Simulation summary

rhombohedral Al2VS4 (aluminum vanadium sulfide) (R-3m) was studied in HSE06, where its calculated smallest direct gap equals 1.90 eV.

Within MPB, on r²SCAN with the gap of HSE06, ZnBe2N2 (P-3m1) is found to have a short-wavelength limit of anomalous group-velocity dispersion in a waveguide of 528 nm.